DFT results

Crystal  Space group  Functional  Result
Sr3Ga2O6  #139  r2SCAN+rVV10  shear modulus 63 GPa; Young's modulus E 163 GPa
RbNaTaNCl4  #40  HSE06  theoretical band gap Eg 2.83 eV
La4Si2O8NF  #4  an estimate of Ce³⁺'s light (r2SCAN+U ΔSCF and a learned potential's force constants)  predicted Stokes shift ΔS of the Ce³⁺ activator 0.51 eV; estimated PL linewidth of each Ce(III) doublet component at T = 300 K 303 meV
InTe2  #140  r2SCAN+rVV10  V/N 30.9 A^3/atom